{"formula": "ordered TiSnS2.5Se1.5", "sg": "Cm", "case": "substitutional N impurity at the S site (NS) (site 3 of 4), 1 of 10 replaced", "xc": "PBEsol", "ΔE_sub [eV]": 1.7}